Task: estimate the r2SCAN shifted to the HSE06 gap result for FeP₃ in P-1, #2.
Answer: refractive index n at 33° from [100] (λ = 589 nm) 4.11, 589 nm refractive index for polarization 18° off the c-axis 4.38 and n(589 nm) at 37° from the b axis 4.41

Q: What does r2SCAN give for V₂Pt₉In in P4/mmm, #123?
A: The net magnetic moment μ is 0.00 μB/atom.

Task: estimate the r2SCAN+rVV10 result for Rb₃TlSb₂ in Ibam, #72.
Answer: principal EFG component Vzz at the Tl site -1.31 ×10²¹ V/m², EFG asymmetry parameter η at the Tl site 0.69, principal EFG component Vzz at the Sb site -31.8 ×10²¹ V/m², EFG asymmetry parameter η at the Sb site 0.23, absolute value of eQV_zz/h at the antimony nucleus 418 MHz and highest NQR transition frequency for Sb 124 MHz

Task: estimate the r2SCAN result for MgTa₅Ru₆ in Immm, #71.
Answer: density of states at the Fermi level with spin-orbit coupling 0.80 per eV per atom and E_coh (SOC) 6.76 eV per atom

Q: What does r2SCAN shifted to the HSE06 gap give for LiCaAl₃N₄ in I4₁/a, #88?
A: The static refractive index n(0) is 2.08, the high-frequency dielectric constant is 4.31, the index of refraction at 589 nm is 2.13, the long-wavelength Δn is 0.045, the double refraction for 589 nm light is 0.054 and the V-number is 29.

Q: What does r2SCAN give for LaPd₆Zn in P4/mmm, #123?
A: The Pd–Pd nearest-neighbor distance is 2.70 angstrom, the shortest Pd–Zn distance is 2.70 angstrom and the shortest La–Pd distance is 2.95 angstrom.

Task: estimate the r2SCAN shifted to the HSE06 gap result for CsBrF₄ in Immm, #71.
Answer: E_onset (direct absorption, α = 1/μm) 5.57 eV, calculated blueshift of the absorption onset from the bandgap 0.40 eV, E_onset (direct absorption, α = 10/μm) 6.68 eV, absorption coefficient at 589 nm from direct transitions 0.00 per μm and ideal solar cell efficiency η (thickness L = 0.5 μm, direct absorption) 0.0 %

Q: What does r2SCAN+rVV10 give for Ba3As2S7 in C2/c?
A: The mean Bader atomic volume of barium is 26.1 Å^3, the mean Bader atomic volume of arsenic is 23.5 Å^3 and the mean Bader atomic volume of sulfur is 29.8 Å^3.

Task: estimate the r2SCAN+rVV10 result for SrMnSb₂ in P4/nmm, #129.
Answer: ε′(633 nm) 3.3 and imaginary dielectric function ε2(633 nm) 7.5

Q: What does r2SCAN give for ScZrCr4 in I-4m2?
A: The largest magnetic moment from the spin density integrated over an atomic sphere is 2.92 μ_B, the mean spin-splitting energy over the uppermost 1 eV of the occupied bands is 0.163 eV, the average spin splitting in the lowest 1 eV of unoccupied states is 0.21 eV and the maximum current spin polarization is 13 %.

Task: estimate the r2SCAN+rVV10 result for CaLaAuTe₃ in P2₁/m, #11.
Answer: principal EFG component Vzz at the Ca site -1.31 ×10²¹ V/m², EFG asymmetry parameter η at the Ca site 0.39, absolute value of eQV_zz/h at the calcium nucleus 1.29 MHz, highest NQR transition frequency for Ca 0.272 MHz, principal EFG component Vzz at the La site -1.27 ×10²¹ V/m² and EFG asymmetry parameter η at the La site 0.84

Task: estimate the r2SCAN result for Pd₆SnBi in P4/mmm, #123.
Answer: G-modulus 46.5 GPa, modulus of elasticity in tension 127 GPa, Poisson's ratio (μ) 0.36, calculated density 12.1 g cm⁻³, bulk modulus 151 GPa and A^U 0.16

Q: What does r2SCAN give for La₃Au₄Zn₄ in Immm, #71?
A: The interband contribution to ε2 at 0.5 eV is 109, the interband contribution to ε2 at 0.75 eV is 60, the interband contribution to ε2 at 1 eV is 37, the interband contribution to ε2 at 1.25 eV is 27, the interband contribution to ε2 at 1.5 eV is 24 and the interband contribution to ε2 at 2 eV is 17.

Q: What does r2SCAN give for Zr3Co4As4 in Pm?
A: The net magnetic moment μ is 0.00 μB/atom.

Q: What does r2SCAN give for Na2CuP4O12 in C2/c?
A: The net magnetic moment μ is 0.05 μB/atom.

Q: What does r2SCAN give for AgSeO3 in P21/m?
A: The site-averaged Ag spin moment (incl. induced contributions) is 0.42 μ_B.